Calculated properties

Q: What does r2SCAN give for an interstitial Ag in PSG, P/Si = 0.125 (charge state +2, averaged over the lowest-energy site in each cell) (remark: this method missed its lab check; the glass is a bond-switching model; charge or spin leaves the guest in some cells)?
A: The distance from Ag to its nearest neighbor is 2.11 Å.

Q: What does r2SCAN give for Ag_i in Si-rich a-SiN:H with 13 at.% H (charge state 0, averaged over the lowest-energy site in each cell) (remark: this method missed its lab check; the glass is a bond-switching model; the guest binds to a flaw of the glass in some cells)?
A: The distance from Ag to its nearest neighbor is 2.08 Å.